Calculations on Cd4SSeTe2 (P3m1) with r²SCAN yield a conduction-band effective mass of 0.10 m0. Calculations on InAl4PAs4 (R3m) with OFR2 yield a conduction-band effective mass of 0.35 m0. Calculations on Ga2InLuN4 (P3m1) with r²SCAN yield a conduction-band effective mass of 0.16 m0. Calculations on InGaSSe (P63mc) with rVV10 (remark: doubtful: the gap is so narrow that the bands may be inverted) yield a conduction-band effective mass of 0.10 m0.